Sr2TeO5 (P21/c, no. 14) by r2SCAN => ΔEf -2.34 eV atom⁻¹
Bi (I41/amd) by PBEsol => ΔEf 0.03 eV atom⁻¹
TlWO3 (I41/a, no. 88) by r2SCAN+U => ΔEf -1.77 eV atom⁻¹
Mn3Co4Pd (Amm2, no. 38) by r2SCAN => ΔEf -0.15 eV atom⁻¹
TiNb2Fe6Sn3 (Immm, no. 71) by r2SCAN => ΔEf -0.06 eV atom⁻¹
La5V12Al14 (P-4m2) by r2SCAN => ΔEf -0.16 eV atom⁻¹
CoPd3Zn4 (Im-3m, no. 229), spin-restricted by r2SCAN => ΔEf -0.38 eV atom⁻¹
Ni2SbP (P-3m1) by r2SCAN+rVV10 => ΔEf -0.31 eV atom⁻¹
ScSbSe2 (P21/m, no. 11) by r2SCAN+rVV10 => ΔEf -1.21 eV atom⁻¹
NaTmGe (Pnma, no. 62) by r2SCAN => ΔEf -0.52 eV atom⁻¹
BeB2ON2 (P3m1, no. 156) by r2SCAN => ΔEf -1.80 eV atom⁻¹
HfIrSi (Pnma, no. 62) by revTPSS => ΔEf -1.16 eV atom⁻¹
Y3MnO6 (C2/c) by r2SCAN+U => ΔEf -3.46 eV atom⁻¹
Tl5Si2 (R-3m, no. 166) by r2SCAN => ΔEf 0.34 eV atom⁻¹
Cu2Zn2O3 (R-3m, no. 166) by r2SCAN => ΔEf -0.97 eV atom⁻¹
Sr3Cu2Se4 (P-1), no spin by r2SCAN => ΔEf -1.54 eV atom⁻¹
Ag2RhHfO5 (C2/m, no. 12) by r2SCAN => ΔEf -1.47 eV atom⁻¹
MnNi3Al2 (P4/mmm, no. 123) by r2SCAN => ΔEf -0.53 eV atom⁻¹
Ge5C2F2 (P-1) by r2SCAN+rVV10 => ΔEf -0.66 eV atom⁻¹
Al6ON3 (P3m1, no. 156) by r2SCAN => ΔEf -1.43 eV atom⁻¹
MoNiIrSi2 (P21/m) by r2SCAN => ΔEf -0.51 eV atom⁻¹
Mg2Ti(CN2)N2 (R-3m) by r2SCAN+rVV10 => ΔEf -1.06 eV atom⁻¹
KMgAs (P4/nmm) by r2SCAN+rVV10 => ΔEf -0.85 eV atom⁻¹
CdCr2Te2 (P-4m2) by r2SCAN => ΔEf -0.11 eV atom⁻¹
MgZnBe4N4 (C2/m) by r2SCAN => ΔEf -0.98 eV atom⁻¹
CaZn3O4 (Cm) by r2SCAN => ΔEf -1.93 eV atom⁻¹
HgBe4Se5 (P21, no. 4) by r2SCAN+rVV10 => ΔEf -0.77 eV atom⁻¹
RhNbF8 (P-1, no. 2) by r2SCAN+rVV10 => ΔEf -2.73 eV atom⁻¹
CsMn2TeF3 (I-4m2, no. 119) by r2SCAN => ΔEf -2.18 eV atom⁻¹
Cu2TiO5 (P63/mmc, no. 194) by r2SCAN => ΔEf -1.31 eV atom⁻¹
MnSc2N3 (C2/m, no. 12) by r2SCAN => ΔEf -1.61 eV atom⁻¹
Au2GeMoO6 (P-4) by r2SCAN => ΔEf -1.29 eV atom⁻¹